- a-InGaZnO₄ (low density, 4.75 g/cc), O atom (neighbours Zn at 1.88 Å (which has 3 O), Zn at 1.94 Å (4 O), In at 2.12 Å (4 O); 2.99 Å from the defect) at an O vacancy (charge +1; the missing O was bonded to 3 In; nearest metals In at 2.2 Å, In at 2.3 Å, In at 3.0 Å, Zn at 3.2 Å and In at 3.7 Å): HSE06 on r2SCAN geometries (remark: not checked against measurements; a learned potential made the glass; this form is never the stable one in HSE06) isotropic ¹⁷O hyperfine coupling -81.0 MHz, principal ¹⁷O hyperfine value (smallest in size) -73.4 MHz, principal ¹⁷O hyperfine value (middle in size) -73.5 MHz, principal ¹⁷O hyperfine value (largest in size) -96.1 MHz